{"compound": "beta-gallium oxide", "space_group": "C2/m, monoclinic", "system": "lanthanum substituting for gallium, octahedral Ga site, neutral charge state", "method": "DFT (r2SCAN)", "minimum lanthanum–oxygen separation r_min [Å]": 2.24, "spring constant for stretching between lanthanum and the closest oxygen atom [eV/Å²]": 8.7, "d(La–O) for the 2nd–3rd nearest O atoms [Å]": 2.26, "bond-stretching force constant between lanthanum and each of its 2nd to 3rd closest oxygen atoms [eV/Å²]": 8.2, "4th shortest La–O interatomic distance [Å]": 2.41, "bond-stretching force constant k between La and its 4th closest O atom [eV/Å²]": 4.4}
{"compound": "ZnInGaO4", "space_group": "R3m", "system": "La on Ga's site, ordered model, neutral", "method": "hybrid DFT (HSE06)", "remark": "its small supercell probably lowers the symmetry", "interatomic separation r(La-O) for the 3 O atoms closest to La [Å]": 2.22, "La–O bond-stretching force constant (3 nearest O neighbours) [eV/Å²]": 10.0, "4th to 5th shortest La–O interatomic distance [Å]": 2.29, "La–O stretching force constant for the 4th to 5th nearest O atoms [eV/Å²]": 6.4}